First-principles data

At the RPBE//r2SCAN+rVV10 level, the ligand transfer F* + AlCl2(CH3) → Cl* + AlFCl(CH3), which hands Cl to a top Al atom (originally bonded to 2 O and 2 F) on amorphous Al2O3 with 7.2 F per nm² (1.11 nm² cell) (remark: not checked against measurements; one patch of a glass that a learned potential made; the surface is metastable, as it has a lower form) shows an adsorption energy of the reactant in the initial state, negative when bound of -0.87 eV, a ΔE<sub>r</sub> from isolated reactants to desorbed products of 0.06 eV, an energy of reaction from the isolated reactants to the adsorbed products, without desorption of -0.43 eV and a desorption energy of the product molecule of 0.49 eV.
According to r2SCAN+rVV10, the etch step (*Ge)(*GeH)2GeCl + HCl(g) → (*GeH)2GeCl2 + *GeH (HCl breaking the Ge-Ge back bond) on slab of Ge(110) whose top-layer atoms are each capped with one H (simulation cell of 1.36 nm²) (remark: not checked against measurements) has an energy of adsorption before reaction (negative = favourable) of -0.22 eV and a reaction energy from separated reactants to product of -0.10 eV.
According to RPBE//r2SCAN+rVV10, the etch step (*CH2)(*O)2SiF + H(g) → (*CH2)(*O)SiHF + *O• (H• breaking the Si-O back bond, from the Si side; CH2 in place of one of the site's O neighbours) on α-cristobalite SiO2(101) with 4.9 single silanols per nm² (1.63 nm² cell) (remark: not checked against measurements) has an energy of adsorption before reaction (negative = favourable) of 0.06 eV, a reaction energy from separated reactants to product of 1.79 eV and an energy of reaction from isolated reactants to product at the most favorable site sampled of 1.79 eV.
At the HSE06-D3(BJ)//r2SCAN+rVV10 with a CCSD(T) cluster correction level, the reaction NH2(g) + H* → NH3(g) (abstraction by a radical) at a surface C atom on H-terminated diamond(001)-(2×1) (A = 1.01 nm² per surface cell) (remark: not checked against measurements) shows a ΔE<sub>ads</sub> before reaction (negative if bound) of -0.11 eV, a reaction energy after desorption of the gaseous product, relative to the separated reactants of -0.13 eV, an energy of reaction from isolated reactants to adsorbed products, before any product desorbs of -0.33 eV and a desorption energy E<sub>des</sub> (gaseous product) of 0.21 eV.
At the ωB97M-V//r2SCAN+rVV10 level, the reaction H2 → H* + H* (dissociative adsorption) on uncovered InP(110) surface (A = 1.47 nm² per surface cell) (remark: not checked against measurements) shows a ΔE<sub>ads</sub> before reaction (negative if bound) of -0.12 eV, a reaction energy relative to the separated reactants of 0.07 eV and a reaction energy for the lowest-energy site found, from separated reactants to product of -0.38 eV.
At the ωB97M-V//r2SCAN+rVV10 level, the reaction H(g) + SiH2Cl* → SiH2* + HCl(g) (abstraction by a radical) at a surface Si atom on 4H-SiC(11-20) with all other sites capped by H (co-adsorbed H on an adjacent C, slab supercell with 1.07 nm² surface area per side) (remark: not checked against measurements; the reference surface relaxed to a lower form) shows a ΔE<sub>ads</sub> before reaction (negative if bound) of 0.02 eV and a reaction energy after desorption of the gaseous product, relative to the separated reactants of 0.17 eV.
At the r2SCAN+rVV10 level, the reaction AsH2C(CH3)3(g) → AsH2* + C(CH3)3* (dissociative adsorption; AsH2 goes to the As atom and C(CH3)3 to the Al atom) at two bonded surface atoms (bare Al and bare As) on clean AlAs (110) (A = 1.36 nm² per surface cell) (remark: not checked against measurements) shows a ΔE<sub>ads</sub> before reaction (negative if bound) of -1.17 eV and a reaction energy relative to the separated reactants of -0.88 eV.
At the HSE06-D3(BJ)//r2SCAN+rVV10 level, the ligand transfer O* + CCl4 → O-CCl3* + Cl*, which hands Cl to a top Ni atom (originally bonded to 5 O) on bare (100) facet of NiO (surface area of 1.38 nm² per cell) (remark: not checked against measurements) shows an adsorption energy of the reactant in the initial state, negative when bound of -0.74 eV and an energy of reaction at the most stable site found, referenced to the separated reactants of -1.62 eV.
At the RPBE//r2SCAN+rVV10 level, the reaction GeH4(g) + H* → GeH3* + H2(g) (exchange with a surface group; the molecule's H atom bonds to the surface group's H atom, and the rest of the molecule stays on the surface) at a surface N adatom on 2×2-reconstructed AlN(0001) surface with N adatoms and H coverage (A = 1.00 nm² per surface cell) (remark: not checked against measurements) shows a ΔE<sub>ads</sub> before reaction (negative if bound) of 0.10 eV.
At the RPBE//r2SCAN+rVV10 level, the reaction AlCl3(g) + H* → AlCl2* + HCl(g) (exchange with a surface group; the molecule's Cl atom bonds to the surface group's H atom, and the rest of the molecule stays on the surface) at a surface N atom on hydrogen-covered GaN(000-1) (fractional H surface coverage 0.75, slab supercell with 1.05 nm² surface area per side) (remark: not checked against measurements) shows a ΔE<sub>ads</sub> before reaction (negative if bound) of -2.18 eV and a reaction energy after desorption of the gaseous product, relative to the separated reactants of 0.09 eV.
According to rev-vdW-DF2//r2SCAN+rVV10, the reaction H2 → H* + H* (dissociative adsorption) on (110) face of tungsten with 0.5 monolayer of atomic oxygen in a (2×1) superstructure on threefold-coordinated hollow sites (A = 1.13 nm² per surface cell) (remark: not checked against measurements) has a ΔE<sub>ads</sub> before reaction (negative if bound) of -0.05 eV and a reaction energy relative to the separated reactants of -0.89 eV.
At the rev-vdW-DF2//r2SCAN+rVV10 level, the reaction Mo(CO)6 → Mo(CO)5* + CO* (dissociative adsorption) on bare Ta(110) surface (A = 1.23 nm² per surface cell) (remark: not checked against measurements) shows a ΔE<sub>ads</sub> before reaction (negative if bound) of -8.67 eV, a reaction energy relative to the separated reactants of -7.54 eV and a reaction energy for the lowest-energy site found, from separated reactants to product of -8.30 eV.
According to HSE06-D3(BJ)//r2SCAN+rVV10 with a ωB97M-V cluster correction, the etch step (*Si)3Si• + IF5(g) → (*Si)3SiF + IF4(g) (the dangling bond taking F from IF5) on slab of Si(111) whose top-layer atoms are each capped with one H (simulation cell of 1.15 nm²) (remark: not checked against measurements) has an energy of adsorption before reaction (negative = favourable) of -0.23 eV and a relative energy of the separated products (separated reactants = 0) of -1.82 eV.
At the RPBE//r2SCAN+rVV10 level, the reaction N-Zr(NEtMe)3* + NH3 → N-Zr(NH2)(NEtMe)2* + HNEtMe (co-reactant's ligand exchange; following N-H* + Zr(NEtMe)4 → N-Zr(NEtMe)3* + HNEtMe; the grafted Zr is bonded to one NH and one NH2 of the surface) on β-Si<sub>3</sub>N<sub>4</sub>(0001) surface with 6.0 NH<sub>2</sub>/nm² and 6.0 NH/nm² (A = 1.50 nm² per surface cell) (remark: not checked against measurements) shows a ΔE<sub>ads</sub> before reaction (negative if bound) of -0.34 eV, a reaction energy after desorption of the gaseous product, relative to the separated reactants of -0.78 eV, a reaction energy ΔE, separated reactants → separated products, at the most favorable site found of -0.65 eV, an energy of reaction from isolated reactants to adsorbed products, before any product desorbs of 0.23 eV and a desorption energy E<sub>des</sub> (gaseous product) of -1.02 eV.
At the rev-vdW-DF2//r2SCAN+rVV10 level, the etch step (*Ge)(*Si)(*SiF)GeF + HF(g) → (*Ge)(*SiF)GeF2 + *SiH (HF breaking the Ge-Si back bond) on Si0.5Ge0.5(100)-(2×1), with one F on each dimer atom (at the Ge that starts bonded to F at 1.75, Si at 2.40, Si at 2.47 and Ge at 2.44 Å, whose 2.40 Å bond breaks, 1.22 nm² cell) (remark: not checked against measurements; one random arrangement of the alloy) shows an energy of adsorption before reaction (negative = favourable) of -0.52 eV and a reaction energy from separated reactants to product of 0.03 eV.
According to ωB97M-V//r2SCAN+rVV10, the reaction H2O(g) → OH* + H* (dissociative adsorption; OH goes to the In atom and H to the Sb atom) at two bonded surface atoms (bare In and bare Sb) on clean InSb (110) (A = 1.80 nm² per surface cell) (remark: not checked against measurements) has a ΔE<sub>ads</sub> before reaction (negative if bound) of -0.73 eV and a reaction energy relative to the separated reactants of 0.39 eV.
At the r2SCAN+rVV10 level, the ligand transfer F* + AlH(CH3)2 → H* + AlF(CH3)2, which hands H to a top Al atom (originally bonded to 6 F) on α-AlF3(01-12) at its sixfold site (1.92 nm² cell) (remark: not checked against measurements) shows an adsorption energy of the reactant in the initial state, negative when bound of -2.55 eV, a ΔE<sub>r</sub> from isolated reactants to desorbed products of 0.02 eV, an energy of reaction from the isolated reactants to the adsorbed products, without desorption of -2.87 eV and a desorption energy of the product molecule of 2.89 eV.
According to RPBE//r2SCAN+rVV10, the reaction O-ZnMe* + H2O → O-Zn(OH)* + CH4 (co-reactant's ligand exchange; following O-H* + ZnMe2 → O-ZnMe* + CH4; the grafted Zn is bonded to one O and one OH of the surface) on hydroxylated wurtzite ZnO(0001), with 5.6 bridging OH per nm² (1.08 nm² cell) (remark: not checked against measurements; the polar slab has an unscreened field) has a ΔE<sub>ads</sub> before reaction (negative if bound) of -0.59 eV, a reaction energy after desorption of the gaseous product, relative to the separated reactants of -0.44 eV, an energy of reaction from isolated reactants to adsorbed products, before any product desorbs of -0.36 eV and a desorption energy E<sub>des</sub> (gaseous product) of -0.08 eV.
At the RPBE//r2SCAN+rVV10 level, the etch step *In + *AsH2 + HF(g) → *In-F + AsH3(g) (HF turning AsH2 into AsH3, with its F going to In; once the site has reacted with 2 HF) on unpassivated In<sub>0.5</sub>Ga<sub>0.5</sub>As(110) surface (simulation cell of 1.46 nm²) (remark: not checked against measurements; the alloy is an ordered stand-in) shows an energy of adsorption before reaction (negative = favourable) of -0.06 eV, a relative energy of the separated products (separated reactants = 0) of -0.02 eV, a ΔE<sub>rxn</sub> from isolated reactants to adsorbed products (before desorption) of -0.27 eV and a desorption energy E<sub>des</sub> of the volatile product of 0.26 eV.
According to HSE06-D3(BJ)//r2SCAN+rVV10, the etch step *GeF + HF(g) → *GeF-F + H (on 1 O) (HF splitting its H-F bond; once the site has reacted with 1 HF) on pristine rutile GeO<sub>2</sub>(110) (simulation cell of 1.07 nm²) (remark: not checked against measurements; sensitive to the slab's thickness) has an energy of adsorption before reaction (negative = favourable) of -0.78 eV.
According to rev-vdW-DF2//r2SCAN+rVV10, the reaction O-H* + InMe3 → O-InMe2* + CH4 (first ligand exchange) on hydroxylated rutile-phase SnO<sub>2</sub>(110) bearing 4.7 terminal and 4.7 bridging OH groups per nm² (A = 1.29 nm² per surface cell) (remark: not checked against measurements; sensitive to the slab's thickness) has a ΔE<sub>ads</sub> before reaction (negative if bound) of -0.68 eV.
According to HSE06-D3(BJ)//r2SCAN+rVV10, the reaction O-H* + TaCl5 → O-TaCl4* + HCl (first ligand exchange) on hydroxylated (0001) slab of hexagonal La<sub>2</sub>O<sub>3</sub> bearing 10.0 OH per square nanometer of surface (A = 1.20 nm² per surface cell) (remark: not checked against measurements; other bonds change too) has a ΔE<sub>ads</sub> before reaction (negative if bound) of -4.46 eV.
According to HSE06-D3(BJ)//r2SCAN+rVV10, the reaction O-H* + InEt2(hmds) → O-InEt2* + SiMe3(NHSiMe3) (first ligand exchange; hmds = bis(trimethylsilyl)amido) on hydroxylated bixbyite In<sub>2</sub>O<sub>3</sub>(111) surface with a bridging OH density of 3.4 nm⁻² (A = 1.78 nm² per surface cell) (remark: not checked against measurements) has a ΔE<sub>ads</sub> before reaction (negative if bound) of -2.24 eV, a reaction energy after desorption of the gaseous product, relative to the separated reactants of -0.14 eV, a reaction energy ΔE, separated reactants → separated products, at the most favorable site found of -1.51 eV, an energy of reaction from isolated reactants to adsorbed products, before any product desorbs of -2.09 eV and a desorption energy E<sub>des</sub> (gaseous product) of 1.95 eV.
According to rev-vdW-DF2//r2SCAN+rVV10, the reaction Zn(C2H5)2(g) + H* → ZnC2H5* + C2H6(g) (exchange with a surface group; the molecule's C atom bonds to the surface group's H atom, and the rest of the molecule stays on the surface) at a surface P atom on H-covered GaP(001)-2×2 (one H on each dimer, 1.18 nm² cell) (remark: not checked against measurements) has a pre-reaction adsorption energy (negative = energetically favorable) of -0.56 eV, a ΔE from infinitely separated reactants to infinitely separated products of -1.24 eV, an E(adsorbed products before desorption) − E(separated reactants) of -1.43 eV and a desorption energy of the gaseous byproduct of 0.19 eV.
According to ωB97M-V//r2SCAN+rVV10, the ligand transfer F* + AlCl(CH3)2 → Cl* + AlF(CH3)2, which hands Cl to a top Li atom (originally bonded to 5 F) on LiF(100) facet (surface area of 1.18 nm² per cell) (remark: not checked against measurements) has an adsorption energy of the reactant in the initial state, negative when bound of -1.38 eV and a ΔE<sub>r</sub> from isolated reactants to desorbed products of 0.04 eV.
According to r2SCAN+rVV10, the reaction ZnEt2 → ZnEt* + Et* (dissociative adsorption) on bare Ti(0001) (1.19 nm² cell) (remark: not checked against measurements; may bind too weakly, as it quenches the slab's magnetism in r2SCAN+rVV10; r2SCAN+rVV10's magnetism here may be an artefact) has a ΔE<sub>ads</sub> before reaction (negative if bound) of -1.88 eV.
According to HSE06-D3(BJ)//r2SCAN+rVV10, the etch step *Ga + *OH + HCl(g) → *Ga-Cl + H2O(g) (HCl turning OH into H2O; once the site has reacted with 1 HCl) on bare β-Ga2O3(010) (1.37 nm² cell) (remark: not checked against measurements; the surface is metastable, as it has a lower form) has an energy of adsorption before reaction (negative = favourable) of -0.29 eV, a relative energy of the separated products (separated reactants = 0) of -0.08 eV and a ΔE<sub>rxn</sub> from isolated reactants to adsorbed products (before desorption) of -1.39 eV.
According to rev-vdW-DF2//r2SCAN+rVV10, the etch step (*NH)2(*O)Si(OH) + H2O(g) → (*NH)2Si(OH)2 + *OH (H2O breaking the Si-O back bond) on a-Si<sub>2</sub>N<sub>2</sub>O with coverages of 1.7 nm⁻² for NH<sub>2</sub>, 3.4 nm⁻² for OH and 3.4 nm⁻² for NH (site: Si, initial bonds: O 1.62 Å, O 1.66 Å, N 1.70 Å, N 1.73 Å, bond broken: 1.66 Å, cell area: 1.18 nm²) (remark: not checked against measurements; one patch of a glass that a learned potential made; one site of one small amorphous model; the surface is metastable, as it has a lower form) has an energy of adsorption before reaction (negative = favourable) of -0.68 eV.
According to HSE06-D3(BJ)//r2SCAN+rVV10, the ligand transfer F* + HI → I* + HF, which hands I to a top Hf atom (originally bonded to 6 F) on HfF4(100) (1.52 nm² cell) (remark: not checked against measurements) has an adsorption energy of the reactant in the initial state, negative when bound of -0.62 eV, a ΔE<sub>r</sub> from isolated reactants to desorbed products of 0.22 eV, an energy of reaction from the isolated reactants to the adsorbed products, without desorption of -0.17 eV and a desorption energy of the product molecule of 0.39 eV.
According to HSE06-D3(BJ)//r2SCAN+rVV10, the etch step CH2F2(g) → CH2F (on 1 O and 1 Zr) + F (on 2 Zr), with the surface's Zr-O parted (CH2F2 breaking its C-F bond) on clean monoclinic ZrO<sub>2</sub>(001) surface (surface area of 1.07 nm² per cell) (remark: not checked against measurements; the surface is metastable, as it has a lower form) has an adsorption energy of the reactant in the initial state, negative when bound of -0.63 eV and a reaction energy from the separated reactants to the product of -3.30 eV.
According to rev-vdW-DF2//r2SCAN+rVV10, the ligand transfer O* + MoF6 → O-MoF5* + F*, which hands F to a top Y atom (originally bonded to 5 O) on clean Y<sub>2</sub>O<sub>3</sub>(111) surface of the bixbyite phase (surface area of 1.94 nm² per cell) (remark: not checked against measurements) has an adsorption energy of the reactant in the initial state, negative when bound of -2.83 eV.
According to RPBE//r2SCAN+rVV10, the ligand transfer Cl* + HI → I* + HCl, which hands I to a top Hf atom (originally bonded to 4 O and 3 Cl) on Cl-terminated m-HfO<sub>2</sub>(-111) (9.2 Cl nm⁻²) (surface area of 1.31 nm² per cell) (remark: not checked against measurements; includes the strain of a crowded layer) has an adsorption energy of the reactant in the initial state, negative when bound of 0.08 eV and an energy of the separated products relative to the separated reactants, in the most stable surface configuration found of 0.37 eV.